Simulation summary

formula & symmetry & case & functional & result \\
\hline
O8 Os1 Re3 & Immm & - & r2SCAN & calculated bandgap 0.00 eV \\
Si46 Y9 & P321 & non-spin-polarized & r2SCAN & V/N 20.3 A^3/atom \\